* perovskite (SrZrO3)_8 cell with Sc occupying 1 and Ta occupying 1 of the Zr positions, lowest arrangement found, stress-free, space group P-1: r2SCAN+rVV10 (remark: not checked against measurements) mean bond length of Sc 2.103 Å, shortest bond of Sc 2.080 Å, effective coordination number of Sc 5.9, largest displacement of Sc from its ideal site 0.00 Å, largest displacement of O from its ideal site 0.49 Å
* CH3CH2I* dissociation to CH3CHI* + H* on (CH3)3CN/Mo(110) with 2.9 (CH3)3CN species/nm², 1.75 nm² cell: rev-vdW-DF2 (remark: not checked against measurements) reaction energy (each species adsorbed separately) 1.43 eV
* diffusion of the pair of substitutional W and a vacancy on Si sites in bulk C11b MoSi2: DFT-r2SCAN (remark: not checked against measurements) migration barrier 1.11 eV
* α-cristobalite SiO2(101) with 4.9 single silanols per nm², reaction O-Ni(iPr-amd)* + N2H4 → O-Ni(NHNH2)* + HiPr-amd (co-reactant's ligand exchange; following O-H* + Ni(iPr-amd)2 → O-Ni(iPr-amd)* + HiPr-amd; the grafted Ni is bonded to one O and one OH of the surface; iPr-amd = N,N'-diisopropylacetamidinato), 1.63 nm² cell: rev-vdW-DF2//r2SCAN+rVV10 (remark: r2SCAN+rVV10 missed its lab check on barriers; a higher saddle may lie on the way; a spin crossing wasn't calculated; the path ends above the lowest product, and the step's own rise may be far lower; the reference surface isn't in its lowest form; the reference surface relaxed to a lower form; the surface rearranged as it relaxed) overall barrier (largest rise from any state to a later one, desorption included) 2.40 eV